clean m-ZrO2(-111), surface Zr atom (bonded to 6 O, and to Cl of the adsorbate; 1.4 Å below the adsorbate-free surface's top heavy atom; one of 2 alike) beside reacted AlCl3 (split into AlCl2 (on O and Zr) and Cl (on Zr)), coverage 0.75 per nm²
functional: PBEsol ΔSCF on r2SCAN+rVV10 geometries
remark: its lab check passed, but had no case like this; other products may be lower; less sure for a transition metal in a compound
zirconium 3d5/2 core-electron binding energy shift (ΔCEBE) from the same level in the substrate: -0.01 eV